PET-MAD-S 1.6 (machine-learned potential) gives TiTaSi [P4/nmm] a bulk elastic modulus of 153 GPa.
optB88-vdW gives GeSSe [Pmm2, No. 25] (remark: doubtful: it relaxed to a cell whose proportions differ from the given one's by over 8%) a bulk elastic modulus of 27 GPa.